Calculated properties

MACE-MPA-0 (machine-learned potential) gives the lithium iron fluoride LiFeF<sub>4</sub> (space group Cmmm, orthorhombic) (ε_[100] = +1.6%, uniaxial) a volume of 12 Å³/atom. TM gives the strontium gold lithium silicide SrAuLiSi<sub>2</sub> (space group I-4m2, tetragonal) a formation energy of -0.5 eV/atom.